{"formula": "La2Ni3RuGa4", "sg": "P-4m2", "xc": "r2SCAN meta-GGA", "closest Ni–Ga contact distance [angstrom]": 2.44, "closest Ru–Ga contact distance [angstrom]": 2.46, "closest La–Ni contact distance [angstrom]": 3.19}
{"formula": "Ac6PuO12", "sg": "R-3", "xc": "r²SCAN+U", "closest Pu–O contact distance [angstrom]": 2.10, "closest Ac–O contact distance [angstrom]": 2.44}
{"formula": "LaPuS3", "sg": "Pnma", "xc": "r2SCAN meta-GGA", "closest Pu–S contact distance [angstrom]": 2.82, "closest La–S contact distance [angstrom]": 2.87}
{"formula": "CsRb2RuCl6", "sg": "R-3m", "xc": "r²SCAN+rVV10", "closest Ru–Cl contact distance [angstrom]": 2.37, "closest Rb–Cl contact distance [angstrom]": 3.26, "closest Cs–Cl contact distance [angstrom]": 3.36}
{"formula": "CaMg14Bi", "sg": "Amm2", "xc": "r2SCAN meta-GGA", "closest Mg–Mg contact distance [angstrom]": 3.11, "closest Ca–Bi contact distance [angstrom]": 3.18}
{"formula": "K3Cu2Br2Cl5", "sg": "I4/mmm", "xc": "r²SCAN+rVV10", "closest Cu–Cl contact distance [angstrom]": 2.39, "closest Cu–Br contact distance [angstrom]": 2.54, "closest K–Cl contact distance [angstrom]": 3.22}
{"formula": "K4P4O8N4H4·4H2O", "sg": "P21/c", "xc": "r2SCAN meta-GGA", "closest O–H contact distance [angstrom]": 0.98, "closest N–H contact distance [angstrom]": 1.02, "closest P–O contact distance [angstrom]": 1.50, "closest K–O contact distance [angstrom]": 2.68}
{"formula": "Rb4MnS4", "sg": "P42/nmc", "xc": "r²SCAN+rVV10", "closest Mn–S contact distance [angstrom]": 2.20, "closest Rb–S contact distance [angstrom]": 3.35}